Computed values

- FrScTe2 (P63/mmc): PET-MAD-S 1.6 (machine-learned potential) average volume per atom 36.8 Å³ per atom